Computed values

## Ca-Co-Ga-Al compound CaCoGa2Al4 (#123)
DFT (r2SCAN) results
electrical resistivity at 300 K: 14 μΩ-cm

## antiperovskite Nd3InN (Pm-3m)
DFT (r2SCAN) results
electrical resistivity at 300 K: 32 μΩ-cm

## Pd8Pt2Ga (C2/m)
DFT (r2SCAN) results
electrical resistivity at 300 K: 23 μΩ-cm

## Ti3MoC4 (titanium molybdenum carbide) (#166)
DFT-PBEsol results
electrical resistivity at 300 K: 46 μΩ-cm

## Y-Cu-Zn-Ga compound Y2Cu3Zn8Ga6 (#166)
DFT (r2SCAN) results
electrical resistivity at 300 K: 18 μΩ-cm

## TiVB4 (P6/mmm)
DFT (r2SCAN) results
electrical resistivity at 300 K: 8 μΩ-cm

## HoNiC2 (Amm2)
DFT-PBEsol results
electrical resistivity at 300 K: 64 μΩ-cm

## ErNi6Si4 (erbium nickel silicide) (#187)
DFT (r2SCAN) results
electrical resistivity at 300 K: 25 μΩ-cm

## SmOs4B4 (samarium osmium boride) (#86)
DFT (r2SCAN) results
electrical resistivity at 300 K: 224 μΩ-cm

## Rh4Zn3Al (Im-3m)
DFT-PBEsol results
electrical resistivity at 300 K: 5 μΩ-cm

## Hf2Te (hafnium telluride) (#12)
DFT (r2SCAN) results
electrical resistivity at 300 K: 116 μΩ-cm

## ordered Ba0.5Ca0.5N2 (#12)
DFT-PBEsol results
electrical resistivity at 300 K: 23 μΩ-cm